Computed values

When orthorhombic Hf3 O8 Pb1 in Immm is calculated with GGA-PBEsol (remark: doubtful: the cell and its end members may not have kept one structure), the energy relative to the composition-weighted average of PbO$_2$ and HfO$_2$ in their P42/mnm forms is 22.98 meV/atom.